Within r²SCAN, Sc₂V₄Ga₃C₃ (space group C2/c) is found to have a mean Bader basin volume V_Bader of Sc of 10.6 Å^3, a mean Bader basin volume V_Bader of V of 9.7 Å^3, a mean Bader basin volume V_Bader of Ga of 19.8 Å^3 and a mean Bader basin volume V_Bader of C of 12.1 Å^3.